Simulation summary

- Si2N2O (space group Cmc21), W substituting for Si, 1 in 24: vdW-DF2 net μ_spin per cell 2 μB, maximum site-projected spin moment 1.384 μB
- Cu₃Nb₂O₈ (space group #2), Ta-for-Cu substitution (site 1 of 2), site fraction 1/6: r2SCAN+D3(BJ) (remark: not the ground state) net μ_spin per cell 2 μB, maximum site-projected spin moment 0.617 μB
- Ca₂BiSbO₆ (space group #148), W-for-Sb substitution, site fraction 1/4: GGA-PBEsol net μ_spin per cell 1 μB, maximum site-projected spin moment 0.306 μB
- Li2CaHfF8 (space group I-4), neutral F vacancy (next to 1 Li), 24-atom cell: vdW-DF net μ_spin per cell 1 μB
- NaAg₂InCl₆ (space group #146), Cd-for-In substitution, with 14.3% cadmium: GGA-PBEsol net μ_spin per cell 0.997 μB, maximum site-projected spin moment 0.091 μB
- ZrSn₃S₈ (space group #156), As-for-S substitution (site 4 of 8), site fraction 1/24: mTASK net μ_spin per cell 1 μB, maximum site-projected spin moment 0.280 μB
- Ba₃SrTa₂O₉ (space group #164), Ge-for-Ta substitution, site fraction 1/4: AM05 net μ_spin per cell 1 μB, maximum site-projected spin moment 0.207 μB
- FeNi₂S₄ (space group #141), neutral Fe on the S site, 28-atom supercell: HSE (remark: doubtful) net μ_spin per cell 9.998 μB, maximum site-projected spin moment 3.504 μB
- antifluorite Rb₂O (space group #225), neutral H interstitial defect, 24-atom supercell: r²SCAN (remark: doubtful) net μ_spin per cell 0.111 μB, maximum site-projected spin moment 0.004 μB
- Cu₃As₂O₈ (space group #2), Bi-for-As substitution, site fraction 1/4: r²SCAN (remark: not the ground state; doubtful: two programs disagree under PBEsol) net μ_spin per cell 6 μB
- GeS₂ (space group #43), Rh-for-Ge substitution (site 2 of 2), site fraction 1/12: r²SCAN net μ_spin per cell 1 μB, maximum site-projected spin moment 0.362 μB
- Li3CeSb2 (space group P-3m1), Cd substituting for Li (7-fold site), 1 in 27: GGA-PBEsol (remark: doubtful: the moment doesn't fit the electron count, so bands are partly filled on this k-mesh) net μ_spin per cell 8.665 μB, maximum site-projected spin moment 0.912 μB
- MgNi4O8 (space group R-3m), N substituting for O (3-fold site), 3.12% N: vdW-DF-cx net μ_spin per cell 6.939 μB, maximum site-projected spin moment 1.356 μB
- ScMnO3 (space group P21/c), N substituting for O (site 1 of 3), 1 in 24: rev-vdW-DF2+U (remark: not the ground state) net μ_spin per cell 31 μB, maximum site-projected spin moment 3.848 μB
- CaNiN (space group #131), Cu-for-Ni substitution, site fraction 1/8: GGA-PBEsol (remark: doubtful) net μ_spin per cell 0.740 μB
- HgTe (space group F-43m), Co substituting for Hg, 1 in 16: GGA-PBEsol (remark: doubtful: the moment doesn't fit the electron count, so bands are partly filled on this k-mesh) net μ_spin per cell 2.852 μB, maximum site-projected spin moment 1.888 μB